Calculated properties

C₆H₄ClNO₂ (space group No. 1) | r2SCAN+D3(BJ) | maximum distance from H to its first-shell neighbors 1.083 angstrom
C10H7N3 (space group P-1), -1.2% biaxial strain in the (010) plane | r2SCAN+D3(BJ) | maximum distance from H to its first-shell neighbors 1.083 angstrom | εzz (z normal to the (010) plane) 0.957 %
C₇H₆ClNO₂ (space group No. 2) | HSE06+D3 | maximum distance from H to its first-shell neighbors 1.089 angstrom
C₃₀H₁₂O₄ (space group No. 2), pressure: 2 GPa | HSE06+D3 | maximum distance from H to its first-shell neighbors 1.082 angstrom | ΔV/V -10.18 %